{"formula": "Ga2STe", "sg": "P-3m1", "case": "P-3m1 atomic arrangement with 17% mixed pairs", "xc": "B3PW91", "remark": "doubtful: it includes the strain energy of another functional's geometry", "energy relative to the P-3m1 ordering with 0% unlike pairs [meV per atom]": 0.202}
{"formula": "ScTiPbN", "sg": "P-6m2", "xc": "DFT-LDA", "remark": "doubtful: it includes the strain energy of another functional's geometry", "energy relative to the P-3m1 ordering with 0% unlike pairs [meV per atom]": 11.76}